Computed values

Calculations on Ga2TeSe (P-6m2) (at 4 GPa) with PBE+D3(BJ) yield a change in volume of -9.404 %.
Calculations on BiRuFe₂O₆ (R3) (at 5 GPa) with DFT (PBEsol) (remark: not the ground state) yield a change in volume of -4.391 %.
With DFT (PBEsol), we obtain for Nb₂S₅ (I4/mmm) (at 4 GPa) a change in volume of -8.211 %.
With DFT (PBEsol), we obtain for ordered Hg₀.₅Zn₀.₅S (P3m1) (at 2 GPa) a change in volume of -2.829 %.
Calculations on LiAgSn₂ (P-3m1) (at 0.5 GPa) with DFT (PBE) yield a change in volume of -1.828 %.
With r2SCAN meta-GGA, we obtain for Ta₂Nb₂CN₃ (P4/mmm) (at 4 GPa) a change in volume of -1.162 %.
With r2SCAN meta-GGA, we obtain for La2CH2 (I-4m2) (at 2 GPa) a change in volume of -5.965 %.
With r2SCAN meta-GGA, we obtain for hexagonal Na3Sb (P63/mmc) (at 0.5 GPa) a change in volume of -2.407 %.
With DFT (PBE), we obtain for EuCo2Al9 (P6/mmm) (at 10 GPa) a change in volume of -9.111 %.
Calculations on IrCo₂Ni (P4/mmm) (at 4 GPa) with DFT (PBE) yield a change in volume of -1.738 %.
Calculations on ordered ZnS₀.₈Se₀.₂ (R3m) (at 12 GPa) with DFT (PBEsol) yield a change in volume of -11.38 %.
Calculations on chalcopyrite magnesium silicon nitride (at 5 GPa) with DFT (PBE) yield a change in volume of -2.711 %.
Calculations on ilmenite-type zinc metagermanate (R-3) (at 3 GPa) with DFT (PBEsol) yield a change in volume of -1.557 %.
Calculations on LaLuAl₂O₆ (P4/mmm) (at 4.5 GPa) with DFT (PBE) yield a change in volume of -2.153 %.
With DFT (PBE), we obtain for NaLiNb₂O₆ (R3) (at 12 GPa) a change in volume of -9.104 %.
With DFT (PBEsol), we obtain for TaIrCo₂ (P4/mmm) (at 15 GPa) a change in volume of -4.439 %.